{"formula": "clean Ru(0001)", "case": "ordered monolayer of the alkyne C20H38 (R-C≡CH → RCC* + ½ H2, R = octadecyl)", "xc": "optB88-vdW on rev-vdW-DF2 geometries", "remark": "this kind of calculation missed its lab check", "surface coverage that minimizes the energy per molecule (out of 3.97, 4.54 and 5.29) [molecules/nm²]": 3.97}
{"formula": "diamond cubic Si", "sg": "Fd-3m", "case": "vacancy of Si next to a vacancy of Si, charge -1, spin 1/2, about Cs symmetry, nucleus: Si with 3 Si at 2.34 to 2.35 Å, 5.89 Å from the atom with the most spin", "xc": "PBEsol on HSE06 geometries", "remark": "the ground state is unsure; may not be the lowest state of this charge; another electronic state than HSE06's; may be spin-contaminated; not the lowest state that a search found; the isotropic part lacks core polarization", "Fermi-contact hyperfine coupling a for silicon-29 [MHz]": 12.0, "axial spin-dipolar term b of the ²⁹Si A-tensor (A∥ = a_iso + 2b) [MHz]": 1.57}
{"formula": "RuLu", "sg": "Pm3̄m", "xc": "r2SCAN", "remark": "not checked against measurements", "product of bulk resistivity and electron mean free path, ρ₀λ, for constant mean free path [×10⁻¹⁶ Ω m²]": 7.02}
{"formula": "O-site N dopant in low-density a-InGaZnO₄ (5.53 g/cc)", "case": "at an O site originally bonded to Ga at 1.85 Å, Zn at 1.87 Å, Zn at 1.97 Å, Fermi level at the conduction band minimum, against ½N2 and ½O2", "xc": "HSE06 (relaxed in HSE06)", "remark": "a learned potential made the glass; not checked against measurements, and a related check on crystals missed; one site in one model; the glass itself moved as HSE06 relaxed it", "E_f (q = +1) [eV]": 5.35}